Calculated properties

Compound & Space group & Theory & ΔE to next VB (same spin) [eV] \\
\hline
CaCuCrSe3 & P21/m & DFT-r2SCAN & 0.02 \\
UMnBa$_{3}$S$_{6}$ & No. 167 & r2SCAN+rVV10 & 0.13 \\